DFT results

compound	symmetry	case	theory	result
LaO2(010) slab	Amm2, orthorhombic	7.4 Å film	PBEsol	E_surf 1.1 J m⁻²
Ba6PtAu2Zn	R3, rhombohedral	neutral Ba monovacancy (site 1 of 2), 30-atom cell	r2SCAN+SOC	density of states N(E) averaged over approximately EF ± 0.4 eV 0.764 states/eV per atom